HfN in Fm-3m, cubic, helium interstitial migration | PBEsol on rescaled r2SCAN geometries (remark: not checked against measurements) | migration energy for three-dimensional diffusion excluding zero-point energy: 1.10 eV | 3D diffusion barrier with r2SCAN zero-point correction: 1.09 eV